{"compound": "ZrPtCu2", "space_group": "P4/mmm", "method": "r2SCAN", "remark": "doubtful", "⟨vF⟩ [10⁵ m/s]": 2.882}
{"compound": "Ti2PdAg", "space_group": "P4/mmm", "method": "WC", "⟨vF⟩ [10⁵ m/s]": 3.148}
{"compound": "Hf2PdIr", "space_group": "Fm-3m", "system": "cell parameters taken from Hf2MnIr", "method": "LDA", "remark": "doubtful", "⟨vF⟩ [10⁵ m/s]": 5.434}
{"compound": "copper gallium selenide (CuGaSe2)", "space_group": "P3m1", "method": "optB88-vdW", "remark": "doubtful", "⟨vF⟩ [10⁵ m/s]": 2.411}
{"compound": "ordered YIn0.5Al0.5", "space_group": "Amm2", "system": "cell parameters taken from Y2InSn", "method": "r²SCAN+rVV10", "remark": "doubtful", "⟨vF⟩ [10⁵ m/s]": 2.937}
{"compound": "MgMoAu2", "space_group": "P4/mmm", "method": "WC", "⟨vF⟩ [10⁵ m/s]": 5.435}
{"compound": "W2RuNi", "space_group": "Pmm2", "system": "+1% uniaxial strain along [001]", "method": "AM05", "⟨vF⟩ [10⁵ m/s]": 3.515, "energy relative to the unstrained structure [meV atom⁻¹]": 1.406, "tension-positive uniaxial stress [GPa]": 3.427}
{"compound": "Ca3Zn", "space_group": "Pm-3m", "system": "on the lattice of Ca3Mg", "method": "HISS", "remark": "doubtful", "⟨vF⟩ [10⁵ m/s]": 5.619}
{"compound": "ordered TiSi0.5Ge0.5", "space_group": "P2/m", "method": "PBEsol", "remark": "doubtful", "⟨vF⟩ [10⁵ m/s]": 3.569}
{"compound": "RuPt3", "space_group": "P4/mmm", "method": "r2SCAN", "remark": "doubtful", "⟨vF⟩ [10⁵ m/s]": 3.592}
{"compound": "CaAg2In", "space_group": "Fm-3m", "system": "on the lattice of YAg2In", "method": "LDA (VWN)", "remark": "doubtful", "⟨vF⟩ [10⁵ m/s]": 8.082}
{"compound": "Sc2InTe", "space_group": "R3m", "system": "cell parameters taken from Sc2InSe", "method": "PBEsol", "remark": "doubtful", "⟨vF⟩ [10⁵ m/s]": 3.013}
{"compound": "PdAg3", "space_group": "I4/mmm", "method": "HISS", "remark": "doubtful", "⟨vF⟩ [10⁵ m/s]": 13.70}
{"compound": "ZnAgCu", "space_group": "I4mm", "method": "LDA", "remark": "doubtful", "⟨vF⟩ [10⁵ m/s]": 12.27}
{"compound": "RuAu3", "space_group": "Pm-3m", "method": "PBEsol", "⟨vF⟩ [10⁵ m/s]": 2.380, "orientationally averaged unscreened plasma frequency [eV]": 4.115, "orientationally averaged ρλ figure of merit [10⁻¹⁶ Ω m²]": 9.386}
{"compound": "BaSrPtZn", "space_group": "R3m", "method": "LDA", "remark": "doubtful", "⟨vF⟩ [10⁵ m/s]": 3.605}
{"compound": "TiPtAu2", "space_group": "P4/mmm", "method": "r2SCAN", "⟨vF⟩ [10⁵ m/s]": 2.417, "near-EF spin polarization [%]": 75.45, "orientationally averaged unscreened plasma frequency [eV]": 4.214}
{"compound": "W2RuCu", "space_group": "Cmmm", "system": "on the lattice of W2RuPt", "method": "r2SCAN", "remark": "doubtful", "⟨vF⟩ [10⁵ m/s]": 4.682}
{"compound": "TiZnIn2", "space_group": "P4/mmm", "system": "cell parameters taken from ScZnIn2", "method": "r2SCAN", "remark": "doubtful", "⟨vF⟩ [10⁵ m/s]": 5.700}
{"compound": "TiZr3", "space_group": "Pmm2", "method": "LDA", "remark": "doubtful", "⟨vF⟩ [10⁵ m/s]": 2.460}
{"compound": "ScMgAu2", "space_group": "P4/mmm", "method": "r2SCAN", "remark": "doubtful", "⟨vF⟩ [10⁵ m/s]": 6.787}
{"compound": "hafnium monosilicide (HfSi)", "space_group": "Cmcm", "method": "optB88-vdW", "remark": "doubtful", "⟨vF⟩ [10⁵ m/s]": 5.207}
{"compound": "RuPtGa2", "space_group": "Fm-3m", "method": "LDA", "remark": "doubtful", "⟨vF⟩ [10⁵ m/s]": 4.490}
{"compound": "iron rhodium (FeRh)", "space_group": "Pmma", "method": "PBEsol", "remark": "not the ground state; doubtful", "⟨vF⟩ [10⁵ m/s]": 2.350}